Calculated properties

amorphous InGaZnO4, Zn atom (neighbours O at 1.88, 1.99 and 2.05 Å; H at 1.66 Å; nearest metal In at 3.01 Å; 1.66 Å from the defect) at an O vacancy holding one H (charge +1; as H on metal; the missing O was bonded to 3 In and 1 Zn; nearest metals Zn at 1.8 Å, In at 2.1 Å, In at 2.4 Å, In at 2.5 Å and Ga at 3.6 Å)
functional: HSE06 on r2SCAN geometries
remark: such values missed their lab check; a learned potential made the glass
⁶⁷Zn NQCC (C_Q): -21.6 MHz
quadrupole asymmetry parameter η: 0.73